Simulation summary

formula; space group; theory; volume [Å³/atom]
Mg6CaSr2Sb6; P-31m; vdW-DF2; 31.7